DFT results

Q: What does r2SCAN give for a nearest-neighbor Oᵢ–Hf_In pair in InGaZnO₄ (indium gallium zinc oxide) (No. 10) (with its cations ordered, on the In site with 6 O neighbours at a mean 2.19 Å, net spin 1 μB at charge +2 and 0 μB at charge +1) (remark: one charge would lose its carrier to a band; such barriers missed their lab check, and real ones can be far lower)?
A: The ΔEb for electron capture, q = +2 (classical, from potential energy curves along the configuration coordinate) is 0.15 eV.

Task: estimate the ωB97X-D3(BJ) result for the transition state of the gas-phase ligand exchange WH3Cl2 + SiH4 → WH4Cl + SiH3Cl (doublet path).
Answer: distance between the W and Cl atoms of the bond being broken 2.48 angstrom, Mayer bond order for the W-Cl bond being cleaved 0.47, distance between the Si and H atoms of the bond being broken 2.17 angstrom, Mayer bond order for the Si-H bond being cleaved 0.16, forming W–H bond length 1.73 angstrom and Mayer bond order of the developing tungsten–hydrogen bond 0.74

Task: estimate the HISS result for the Ge_Hf defect in HfSiO₄ (hafnium(IV) silicate) (No. 141) (net spin 1 μB at charge +1 and 0 μB at charge 0) (remark: such values missed their lab check).
Answer: emission linewidth at 0 K for electron capture by the +1 charge state 0.64 eV

Task: estimate the HSE06+D3(BJ) result for interstitial H near the interface of h-BN on monolayer WSe2 (0.5 Å into the monolayer WSe2 from interface 2, bonded to 1 N at charge +1, bonded to 1 B at charge -1) (remark: one site in one model).
Answer: net magnetic moment (spin only) in charge state +1 0.00 μ_B, length of the shortest bond formed by the H atom, with N, charge state +1 1.061 angstrom and partial charge of the hydrogen atom from intrinsic atomic orbitals, charge state +1 0.32 e

Q: What does PBEsol give for randomly placed Sn atoms on Si sites in NiSi (Pnma) (3.1 per 100 lattice sites, or 6% of the Si sites)?
A: The mass density is 6.34 g/cc and the volumetric strain with respect to the ideal crystal with an equal number of sites (error bar of at least 0.5 percentage points) is 2.3 %.

Task: estimate the harmonic transition-state theory on rev-vdW-DF2 result for the surface reaction NH₃_ads → NH₂_ads + H_ads on Mo(110) with 3.6 × 10¹⁴ cm⁻² of preadsorbed PF₃ (1.12 nm² cell) (remark: this method missed its lab check on clean surfaces' barriers; any barrier to entering the layer is left out).
Answer: decadic logarithm of the reactive sticking coefficient at 300 °C in the absence of blocking by the layer 0.0

Task: estimate the optB88-vdW//rev-vdW-DF2 result for the reaction RhCp(CO)2(g) + 29/6 O3(g) → Rh(s) + 7 CO2(g) + 5/2 H2O(g) (remark: this method missed its lab check, putting depositions too far uphill).
Answer: electronic reaction energy ΔEr -38.04 eV, reaction free energy at 200 °C with each gas at 1 bar -39.95 eV, reaction free energy at 300 °C with each gas at 1 bar -40.40 eV and reaction free energy at 400 °C with each gas at 1 bar -40.84 eV

Q: What does PBEsol give for W solute at the Σ3 (111)[1-10] STGB in fcc Ir (one solute atom per 0.77 nm²) (remark: the same calculation in r2SCAN missed its lab check)?
A: The E_seg at the most favorable segregation site, relative to a substitutional site in bulk Ir (negative if bound) is -0.08 eV.

Q: What does r2SCAN ΔSCF on r2SCAN+rVV10 geometries give for a surface O atom (bonded to H and Zn, and to Ta of the adsorbate; donating an H bond to O; 0.4 Å above the adsorbate-free surface's top heavy atom) beside the adsorbed product of the step O-H* + Ta(NMe2)5 → O-Ta(NMe2)4* + HNMe2 on hydroxylated (0001) surface of wurtzite ZnO with 5.6 bridging OH groups per nm² (coverage 0.92 per nm²) (remark: its lab check passed, but had no case like this; the slab has an unscreened polarization field; the product may have lower forms)?
A: The screening component of the substrate-referenced oxygen 1s binding-energy shift is 0.78 eV.

Q: What does PBEsol on rescaled r2SCAN geometries give for B trapped at a vacancy of Si in NbSi2 (P6222) (B next to 7 Si and 5 Nb, including the vacancy's formation, B taken from α-rhombohedral B, removed Si referred to the pure element) (remark: not checked against measurements)?
A: The E_sol (no ZPE) is 1.78 eV.

Task: estimate the r2SCAN+rVV10//rev-vdW-DF2 result for the reaction Ru(C6H6)(chd)* → Ru(C6H6)* + chd* on Al-terminated RuAl(100) precovered with 16.1 H per nm² (1.61 nm² cell, chd: 1,3-cyclohexadiene) (remark: the same calculation in rev-vdW-DF2 missed its lab check on clean surfaces' barriers; only an estimate, as no saddle converged).
Answer: activation energy (Ea) relative to the adsorbed reactant state 3.53 eV and TS energy vs. gas-phase reactant 1.55 eV

Q: What does r2SCAN+rVV10//rev-vdW-DF2 give for the bond scission of adsorbed Pt(CH₂CHCH₂) that gives Pt(CH₂CCH₂)* and H* on platinum (111) (remark: this method puts whole depositions too far uphill)?
A: The reaction energy relative to isolated adsorbed species, without coadsorbate interactions is 0.17 eV.

Q: What does r2SCAN+rVV10 give for clean Si₀.₅Ge₀.₅(100)-p(2×2) with asymmetric dimers after uptake of 9.8 H/nm² (1.23 nm² cell) (remark: a rebuilt layer, which a real surface needn't reach; one random arrangement of the alloy)?
A: The mean QTAIM (Bader) atomic charge in the starting surface, surface Si subsequently bonded to 1 added H is 0.02 e, the mean QTAIM (Bader) atomic charge of surface Si in the modified surface, 1 added H attached is 0.86 e, the ⟨d⟩ before modification (intact back bonds to Ge and Si, surface Si receiving 1 added H) is 2.348 angstrom and the mean bond distance ⟨r⟩ after surface treatment for the surviving backbonds to Ge and Si of a surface Si atom with 1 newly attached H is 2.376 angstrom.

Task: estimate the detailed balance with unit sticking on optB88-vdW//rev-vdW-DF2 result for AlH2Cp adsorbed on Al-terminated Ni2Al3(10-11) (remark: the same calculation in rev-vdW-DF2 missed its lab check on binding energies; an adsorbate's ring lies on the surface, and has nearly left its metal).
Answer: log₁₀ of the desorption rate coefficient in s⁻¹ at 200 °C -5.3, log₁₀ of the desorption rate coefficient in s⁻¹ at 300 °C -0.8 and log₁₀ of the desorption rate coefficient in s⁻¹ at 400 °C 2.2

Q: What does PBEsol give for Co (P63/mmc) (in shear on (11-20) along [0001], other stresses relaxed)?
A: The E_strain at shear strain γ = 1.4% is 0.7 meV/atom, the E_strain at shear strain γ = 3.5% is 4.4 meV/atom, the E_strain at shear strain γ = 7% is 17.3 meV/atom and the E_strain at shear strain γ = 10.5% is 37.1 meV/atom.

Q: What does ωB97M-V/SMD//B3LYP-D4 with no outer waters give for the aqueous conversion of [TaO(C2O4)(OH)3]²⁻ (distorted octahedral, singlet, ligand bound by 2 carboxyl O) to [Ta(C2O4)(OH)5]²⁻ (pentagonal bipyramidal, singlet, ligand bound by 2 carboxyl O) (balanced by liquid water; ligand, in any protonation state: oxalate) (remark: not checked against measurements)?
A: The standard Gibbs free energy change at 25 °C is 26.2 kJ mol⁻¹.

Task: estimate the TASK result for Pt₂YSi₂ (No. 139) (remark: not checked against measurements; the lattice has imaginary phonons at 295 K in one or more functionals).
Answer: a-axis ρ₀λ figure of merit in the constant-mean-free-path approximation 12.8 ×10⁻¹⁶ Ω m², (ρ₀λ)_c, constant mean free path 9.06 ×10⁻¹⁶ Ω m² and orientation-averaged ρ₀λ figure of merit in the constant-mean-free-path approximation 11.3 ×10⁻¹⁶ Ω m²

Task: estimate the optB86b-vdW on r2SCAN geometries result for iridium diffusion via vacancies in HfC (hafnium(IV) carbide) (No. 225) (on C's site, paired with a vacancy of C) (remark: not checked against measurements).
Answer: impurity–vacancy binding energy (positive if attractive) 0.38 eV

Q: What does HSE06 give for a Hf atom (bonded to 5 O at 2.00 to 2.18 Å and 1 H at 2.04 Å; bonded to the added H; 4.0 Å into the amorphous HfO2 from the SiO2/HfO2 interface nearest the channel's lower face) at interstitial H (charge -1; 3.7 Å into the amorphous HfO2 from the SiO2/HfO2 interface nearest the channel's lower face) in a stack of HfO2/SiO2 on Si(110) (remark: one small model of the interface; includes a wider rearrangement of the stack)?
A: The ground-state IAO charge of Hf is 1.50 e.

Q: What does r2SCAN on r2SCAN+rVV10 geometries give for the reaction Al-O + NH3 → Al-NH2 + H-O of one molecule with one Al-O bond in amorphous LaAlO3 (at one 1.81 Å bond picked as typical, with the attacked Al bonded to 4 O, and the leaving O to 2 Al and 2 La at angles of 94°, 97° and 158° to the bond) (remark: the same calculation in r2SCAN+rVV10 missed its lab check on reaction energies; a learned potential made the glass; other bonds change too; the search is unsure in glasses with a metal; the attacked bond doesn't fully break; the search may have missed a lower form)?
A: The ΔEr with respect to the isolated gas molecule and the empty glass host (exothermic if < 0) is 2.29 eV.

Q: What does r2SCAN with half a core hole give for an O atom (neighbours Ga at 1.83 Å (which has 4 O), Ga at 1.92 Å (4 O), Ga at 1.96 Å (5 O), Zn at 2.39 Å (5 O); 3.71 Å from the defect) at an O vacancy (charge +2; the missing O was bonded to 3 Ga; nearest metals Ga at 1.9 Å, Ga at 2.6 Å, Ga at 2.8 Å, Ga at 3.0 Å and Ga at 3.0 Å) in amorphous GaZnO_x (Ga/Zn = 5/1) (remark: such values missed their lab check; a learned potential made the glass; includes a lasting rearrangement of the glass)?
A: The shift in the O K-edge absorption threshold with respect to the same atom without the defect is 0.72 eV and the ΔE_centroid (O K-edge XAS, relative to the same atom without the defect) is 0.28 eV.

Task: estimate the rev-vdW-DF2//r2SCAN+rVV10 result for the ligand transfer F* + SiCl2(CH3)2 → Cl* + SiFCl(CH3)2, which hands Cl to a top Pb atom (originally bonded to 7 F) on β-PbF2(111) (1.35 nm² cell) (remark: not checked against measurements; may include a rearrangement of the surface).
Answer: E(separated products) − E(most strongly bound state found) 0.60 eV

Q: What does PBEsol give for interstitial F transport along the Σ5 (310)[001] symmetric tilt grain boundary of CsCl-prototype RhAl (remark: not checked against measurements)?
A: The E_seg relative to the same defect in bulk RhAl (negative = bound) is -3.04 eV.

Task: estimate the r2SCAN+rVV10 result for rock salt Al0.67Sc0.33N with Zn on 8.33% of the cation sites and Ti on 8.33% of the cation sites (stress-free, one quasi-random Al24Sc16Ti4Zn4N48 cell).
Answer: ECN of Al 5.8, average bond length of Al 2.071 angstrom, ECN of Sc 5.9, average bond length of Sc 2.170 angstrom, ECN of Zn 5.8 and average bond length of Zn 2.184 angstrom

Q: What does DD-PBE0 on HSE06 geometries give for the Irᵢ defect in 4H-carborundum (4H polytype, charge 0, spin 1/2, about C1 symmetry, nucleus: Si with 4 C at 1.77 to 1.89 Å, 1.77 Å from the atom with the most spin) (remark: the isotropic part lacks core polarization)?
A: The isotropic part of the ²⁹Si hyperfine tensor is -23.9 MHz and the ²⁹Si dipolar hyperfine coupling T (A∥ = a_iso + 2T) is -2.83 MHz.

Task: estimate the LAK on r2SCAN geometries result for an O atom (bonded to 3 In and 1 Zn; 3.15 Å from the defect) at an O vacancy holding one H (charge +1; as H on metal; the missing O was bonded to 2 In, 1 Ga and 1 Zn; nearest metals Ga at 1.7 Å, In at 2.2 Å, In at 2.5 Å, Zn at 2.5 Å and Ga at 3.2 Å) in a-InGaZnO (In:Ga:Zn = 2:1:3) (remark: such values missed their lab check; a learned potential made the glass).
Answer: C_Q(¹⁷O) 2.42 MHz

Task: estimate the rev-vdW-DF2 result for atomic O adsorbed on Ru/Si-terminated CsCl-type RuSi(110) precovered with 10.3 O per nm² (0.97 nm² cell) (remark: this method missed its lab check on clean surfaces; the surface itself rearranges; the layer rearranges into a lower form than its reference; may include a further rebuilding of the surface).
Answer: ΔEf [H₂O(g)/H₂(g) reference] -0.48 eV and change in adsorbate binding energy from the clean surface (positive = weakened, negative = strengthened) -0.25 eV

Task: estimate the r2SCAN+rVV10//rev-vdW-DF2 result for Ni(EtCp)2 adsorbed on Al/Ni-terminated NiAl(110) precovered with 2.4 (EtCp) per nm² (1.64 nm² cell) (remark: the same calculation in rev-vdW-DF2 missed its lab check on clean surfaces; the search may have missed a lower arrangement of the layer).
Answer: ΔE_ads (negative for stable adsorption) -0.96 eV and change in adsorbate binding energy from the clean surface (positive = weakened, negative = strengthened) 0.07 eV

Q: What does optB88-vdW on rev-vdW-DF2 geometries give for an ordered monolayer of the thiol C11H25NS (R-SH → RS* + H*, R = 11-aminoundecyl, H* on a surface anion) on unmodified HfO₂(001) in the monoclinic phase (remark: not checked against measurements; the surface may rebuild to a lower form; a small difference, which magnifies errors)?
A: The reaction energy per additional molecule as coverage goes from 2.53 to 3.79 nm⁻² (negative if favourable) is -3.2 eV.

Task: estimate the ωB97X-D3(BJ) result for the saddle point for the gas-phase PtCl₂(CO)₂ + Ga(CH₃)₃ → Pt(CH₃)Cl(CO)₂ + Ga(CH₃)₂Cl ligand-exchange reaction (singlet path).
Answer: distance between the Pt and Cl atoms of the bond being broken 2.47 angstrom, Mayer bond order for the Pt-Cl bond being cleaved 0.49, distance between the Ga and C atoms of the bond being broken 2.14 angstrom, Mayer bond order for the Ga-C bond being cleaved 0.67, forming Pt–C bond length 2.49 angstrom and Mayer bond order of the developing platinum–carbon bond 0.27

Q: What does r2SCAN give for V-for-Pd substitution in amorphous Pd₈₀Si₂₀ (mean over sites) (remark: not checked against measurements; a learned potential made the glass; only 2 sites gave a value; sites were chosen for an easy hop of the host's atom)?
A: The migration barrier into a neighboring Pd vacancy is 0.23 eV.

Q: What does r2SCAN on HSE06 geometries give for a nearest-neighbor Sn_Ga–Be_Ga pair in beta-gallia (No. 12) (charge +1, spin 1/2, on the Ga site with 4 O at a mean 1.84 Å and the Ga site with 6 O at a mean 2.00 Å, about Cs symmetry, nucleus: O with 1 Be at 1.95 Å and 2 Ga at 2.10 Å, with the most spin) (remark: in a test radical the isotropic part was over 25% off the all-electron value)?
A: The a_iso(¹⁷O) is -102 MHz and the anisotropic ¹⁷O hyperfine coupling constant b (A∥ = a + 2b) is -124 MHz.